| formula | functional | energy relative to the Pca21 structure [meV/atom] |
|---|---|---|
| cubic HfO2 | PBE | 55.66 |